Calculated properties

1. Ru3NbSi2 (space group P4/mmm, #123), W incorporated on the Nb sublattice (W_{Nb}), 1 of 4 replaced: SOGGA (remark: doubtful: it includes the strain energy of another functional's geometry) substitution energy 0.44 eV
2. RbPS3 (space group Immm, #71), Sb incorporated on the P sublattice (Sb_{P}), 1 of 8 replaced: MACE-MPA-0 (machine-learned potential) substitution energy 1.21 eV
3. TiWRu3Co3 (space group P-4m2), Hf substituting for Ti, 1 in 4: OFR2 (remark: doubtful: it includes the strain energy of another functional's geometry) substitution energy 0.11 eV
4. Zn7BeTe8 (space group Amm2, #38), Cd incorporated on the Zn sublattice (Cd_{Zn}) (site 2 of 4), 1 of 14 replaced: AM05 (remark: doubtful: it includes the strain energy of another functional's geometry) substitution energy 0.05 eV
5. GaAlS2Se (space group Cm), Cd substituting for Al, 1 in 6: DFT (r2SCAN) substitution energy 2.12 eV
6. Ta2Se (space group P4/nmm, #129), Ca incorporated on the Ta sublattice (Ca_{Ta}) (13-fold site), 1 of 16 replaced: PET-OMAD-S (machine-learned potential) (remark: doubtful: it includes the strain energy of another functional's geometry) substitution energy -0.09 eV
7. CuAu (space group R-3m, #166), Cd incorporated on the Au sublattice (Cd_{Au}), 1 of 16 replaced: MACE-MPA-0 (machine-learned potential) substitution energy -0.04 eV
8. MnRb2F4 (space group C2/m, #12), Bi incorporated on the Mn sublattice (Bi_{Mn}), 1 of 4 replaced: DFT-PBEsol (remark: doubtful: it relaxed to a cell whose proportions differ from the given one's by over 8%) substitution energy 2.62 eV
9. L21 FeCo2Si, In incorporated on the Fe sublattice (In_{Fe}), 1 of 8 replaced: DFT-PBEsol substitution energy 1.64 eV
10. C6NH6Br3 (space group P21/m, #11), S incorporated on the Br sublattice (S_{Br}) (site 1 of 3), 1 of 6 replaced: SevenNet-l3i5+D3(BJ) (machine-learned potential) substitution energy 0.77 eV
11. CaGeO3 perovskite (space group Pnma, #62), Sn incorporated on the Ge sublattice (Sn_{Ge}), 1 of 8 replaced: DFT (LDA) (remark: doubtful: it includes the strain energy of another functional's geometry) substitution energy 0.53 eV
12. ordered KTe0.5Se1.5 (space group P21/c, #14), As incorporated on the Se sublattice (As_{Se}) (site 3 of 3), 1 of 12 replaced: DFT (r2SCAN) substitution energy 0.83 eV
13. phi-AgIn2 (space group I4/mcm), Ga substituting for Ag, 1 in 8: MACE-MPA-0 (machine-learned potential) substitution energy 0.19 eV
14. Nb3TaZr2N6 (space group Pm, #6), O incorporated on the N sublattice (O_{N}) (next to 3 Nb and 3 Zr), 1 of 12 replaced: MACE-MPA-0 (machine-learned potential) substitution energy -1.09 eV
15. MgB7 (space group C2/m, #12), Be incorporated on the Mg sublattice (Be_{Mg}) (2-fold site), 1 of 8 replaced: PET-OMat-S+D3(BJ) (machine-learned potential) substitution energy 1.70 eV
16. Cu2NbZr3 (space group P4/mmm, #123), W incorporated on the Nb sublattice (W_{Nb}), 1 of 4 replaced: DFT-PBEsol substitution energy 0.00 eV
17. MgCa2S3 (space group P-3m1, #164), Li incorporated on the Mg sublattice (Li_{Mg}), 1 of 4 replaced: hybrid DFT (HSE06) (remark: doubtful: it includes the strain energy of another functional's geometry) substitution energy 2.63 eV
18. GaAgMg2Ba (space group I4mm, #107), Sr incorporated on the Ba sublattice (Sr_{Ba}), 1 of 5 replaced: DFT-PBEsol substitution energy -0.03 eV
19. Rb3FeO3 (space group C2/m), Mg substituting for Fe, 1 in 6: hybrid DFT (HSE06) substitution energy 0.47 eV
20. Pb2AlLiO6 (space group R3, #146), Hg incorporated on the Li sublattice (Hg_{Li}), 1 of 4 replaced: DFT (r2SCAN) substitution energy 4.18 eV
21. InKO2 (space group R-3m, #166), Zn incorporated on the In sublattice (Zn_{In}), 1 of 7 replaced: PBEsol+D3 (remark: doubtful: it includes the strain energy of another functional's geometry) substitution energy 2.47 eV
22. Zr3O (space group P6322), F substituting for O, 1 in 6: vdW-DF2 substitution energy 1.84 eV
23. ZnTi2N MAX phase, Ru incorporated on the Zn sublattice (Ru_{Zn}), 1 of 8 replaced: DFT-PBEsol substitution energy 0.45 eV
24. ZnCuAgSiTe4 (space group I-4, #82), Ge incorporated on the Si sublattice (Ge_{Si}), 1 of 4 replaced: SG4 substitution energy 0.01 eV
25. AlZnAgSc (space group F-43m, #216), Sn incorporated on the Al sublattice (Sn_{Al}), 1 of 8 replaced: vdW-DF3-opt1 substitution energy 0.51 eV
26. R-Nb2O5 (space group C2/m, #12), Se incorporated on the O sublattice (Se_{O}) (next to 3 Nb), 1 of 30 replaced: DFT (LDA) (remark: doubtful: it includes the strain energy of another functional's geometry) substitution energy 5.14 eV
27. AgAs2 (space group P21/c), Au substituting for Ag, 1 in 8: DFT (LDA) (remark: doubtful: it includes the strain energy of another functional's geometry) substitution energy -0.05 eV
28. Al6PAsSb4 (space group P1, #1), Sn incorporated on the Al sublattice (Sn_{Al}) (site 6 of 6), 1 of 24 replaced: DFT (LDA) (remark: doubtful: it includes the strain energy of another functional's geometry) substitution energy 1.38 eV
29. CuK2P (space group Cmcm, #63), Ag incorporated on the Cu sublattice (Ag_{Cu}), 1 of 8 replaced: hybrid DFT (HSE06) substitution energy 0.09 eV
30. ilmenite-type ZnGeO3 (space group R-3), Fe substituting for Ge, 1 in 8: DFT-PBEsol (remark: doubtful) substitution energy 1.87 eV
31. cubic TiS2 (space group Fd-3m, #227), Lu incorporated on the Ti sublattice (Lu_{Ti}), 1 of 16 replaced: r²SCAN+D3(BJ) substitution energy -0.35 eV
32. Mo2Zn3O9 (space group P21/m, #11), Bi incorporated on the Zn sublattice (Bi_{Zn}) (site 2 of 3), 1 of 6 replaced: SOGGA11 substitution energy 1.83 eV